DFT results

With r²SCAN+rVV10, we obtain for 1,5-cyclooctadiene adsorbed on bare Cu(111) (coverage 1.14 per nm², intact) a d_min(H_ads···Cu_surf), nonbonded of 2.38 Å.